LDA predicts that the Hf-Ti-Zn-Ga compound HfTiZnGa [I-4m2] has an enthalpy of formation of -0.38 eV atom⁻¹.
GGA-PBEsol predicts that BeLi2SiTe4 [I-4] has an enthalpy of formation of -0.48 eV atom⁻¹.
LDA gives In4AuSb5 [Imm2] (remark: doubtful: it includes the strain energy of another functional's geometry) an enthalpy of formation of 0.01 eV atom⁻¹.
GGA-PBEsol predicts that the ruthenium arsenide Ru3As2 [P-3m1] has an enthalpy of formation of -0.08 eV atom⁻¹.